DFT results

Compound; Space group; Method; ΔHf [eV per atom]
orthorhombic Sc8AsP5S2; Immm; r2SCAN; -1.86